Calculated properties

When PtPb4 (P4/nbm) is calculated with r²SCAN, the density of states at the Fermi level with spin-orbit coupling is 0.48 per eV per atom.